First-principles data

V3Cr5 in Im-3m, neutral vanadium-on-Cr antisite defect (next to 2 Cr and 6 V), cell size N_atoms = 32 by DFT (PBEsol) -> density of states within about 0.4 eV of the Fermi energy 0.803 states/eV per atom
Mg4Cd5HgTe10 in C222 by DFT (PBEsol) -> cell volume per atom 33.9 Å³ per atom
cubic Zr3N4, Rh_Zr, x_Rh = 16.7% by AK13 -> theoretical widest band gap in the vicinity of the Fermi level 0.308 eV, theoretical gap between the highest occupied and lowest unoccupied levels 0.000 eV [observed: undoped Zr3N4 (cubic Th3P4 type, I-43d): band gap 1.6 eV (direct; spectroscopy combined with theory, soft X-ray spectroscopy)]
W2S3Te in C2/m, two-dimensional crystal, 1 monolayer by HSE06+D3(BJ) -> theoretical E_g 2.08 eV
V6Mo (100) in C2/m, 4.4 Å thick layer by r²SCAN+SOC -> surface energy σ 2.95 J/m2
ZnGeAs2 in Ama2 by DFT (r2SCAN) -> density of states within about 0.4 eV of the Fermi energy 0.086 states/eV per atom
AgMnSe2 in R3m, (11-20) surface, 7.3 Å film by HISS (remark: not the ground state) -> magnetic moment 1.00 Bohr magnetons per atom
Fe2Ni3Al3 in Amm2 by DFT (r2SCAN) -> magnetic moment 0.75 Bohr magnetons per atom
Zr3Au2Al in Fd-3m, Li_Au, 1 of 8 replaced by vdW-DF2 -> theoretical gap between the highest occupied and lowest unoccupied levels 0.000 eV
CaAs2 (010) in Pnma, 3.8 Å thick layer by hybrid DFT (HSE06) -> CBM depth below vacuum 3.92 eV
ZrGaAl2 in P4/mmm, Hf substituting for Zr, 1 in 8 by DFT (r2SCAN) -> substitutional energy 0.41 eV
Tl2SeI4 in I4/mmm by DFT (PBEsol) -> heat of formation -0.50 eV atom⁻¹